Computed values

Calculations on Gd2AsO2 (I4/mmm) with LAK yield a magnetization M of 2.8 μB per atom. With PET-MAD-S 1.6 (machine-learned potential), we obtain for PdAg2Cu3Sn2 (Pm) a frequency of the lowest Γ-point optical mode (negative values denote imaginary frequencies) of 54.51 cm⁻¹.